DFT results

Compound  Case  Method  Remark  pKa (25 °C)
[RhCl(H2O)5]²⁺(aq) ⇌ [RhCl(OH)(H2O)4]⁺(aq) + H⁺(aq)  -  r²SCAN-D4/SMD//B3LYP-D4 with no outer waters and a literature proton hydration energy  the same calculation in ωB97M-V/SMD missed its lab check; the method's mean absolute error on like measurements is 4.0 log units  -1.8
Pb(SO4)(H2O)3(aq) + H2O = Pb(SO4)(OH)(H2O)3⁻ + H⁺  ligand, in any protonation state: sulfate  r²SCAN-D4/SMD//B3LYP-D4 with 12 explicit outer waters  the same calculation in ωB97M-V/SMD missed its lab check; the method's mean absolute error on like measurements is 2.6 log units  6.2